compound & space group & theory & remark & effective mass of electrons [m_0] \\
\hline
Be$_{4}$Mg$_{3}$Se$_{2}$Te$_{5}$ & R3m & r2SCAN meta-GGA & - & 0.27 \\
ordered CdS$_{0.5}$Se$_{0.25}$Te$_{0.25}$ & I$\bar{4}$2m & TASK & - & 0.17 \\
Rb$_{2}$K$_{2}$BeP$_{2}$ & R$\bar{3}$m & GGA-PBEsol & - & 0.29 \\
PdTeBr2 & P21/m & GGA-PBEsol & doubtful: the gap is so narrow that the bands may be inverted & 0.45 \\